DFT results

[DFT-PBEsol] (100) tetragonal Pt2AgZn2 surface in P4/mbm, d_slab = 11.0 Å: DOS near EF (about ±0.2 eV) = 0.263 states/eV per atom